Computed values

RbZr₄S₈ (R3̄m) was studied in r2SCAN, where its density equals 3.05 g/cc, its E_hull (compound itself excluded from the hull) equals -25 meV atom⁻¹, its cohesion energy equals 5.47 eV/atom and its DOS(E_F) equals 0.38 per eV per atom.

LiIrSn₂ (Fm3̄m) was studied in r2SCAN, where its net magnetic moment μ equals 0.00 μB per atom.

Within r2SCAN+rVV10, the (010) surface of RbAlH2 (Cmcm) is found to have a depth of the conduction band minimum below the vacuum level in semilocal DFT of 1.03 eV and a semilocal ionization energy of 2.26 eV.

Within r2SCAN, double perovskite Sr₂NdBiO₆ (remark: 4f moments left out) is found to have a net magnetic moment μ of 0.00 μB per atom.

Within r2SCAN, the AgIn(SeO₄)₂(001) surface (C2/m) (remark: may be polar) is found to have an E_surf of 0.86 J m-2.

HgRh₂S₄ (Fd3̄m) was studied in r2SCAN, where its net magnetic moment μ equals 0.00 μB per atom.

Within r2SCAN, Ba₂Ir₃O₈ (C2/m) is found to have a calculated direct gap E_g^dir of 0.27 eV.

Within r2SCAN, Be2Ge2SbP3 (C2) is found to have a B_0 of 80 GPa.